DFT results

compound; space group; method; mass density [g/cm³]; ΔE vs. competing phases [meV/atom]; cohesive energy (E_coh) [eV per atom]; density of states at the Fermi level [per eV per atom]
Ge1 N1; #11; r²SCAN; 5.34; 77; 4.40; 0.05